{"compound": "Al2PAs", "space_group": "R3m", "system": "(11-20) surface, 7.9 Å film", "method": "DFT-LDA", "CBM depth below vacuum [eV]": 4.58}
{"compound": "GeAsSe", "system": "neutral Ge vacancy (site 1 of 2) in a sheet, 24-atom cell, from the pure elements", "method": "PET-OMat-S (machine-learned potential)", "defect formation enthalpy ΔHf [eV]": 2.09}
{"compound": "monoclinic Bi4PO4Cl", "space_group": "C2/m", "system": "(010) slab, 3.9 Å film", "method": "WC", "remark": "doubtful: it includes the strain energy of another functional's geometry", "surface energy [J/m^2]": 0.58}
{"compound": "orthorhombic Ta2O5", "space_group": "Cmmm", "system": "(010) slab, 19.5 Å film", "experiment": "Ta2O5 (phase not stated): electron affinity = 3.3 eV", "method": "BLYP", "CBM depth below vacuum [eV]": 4.23}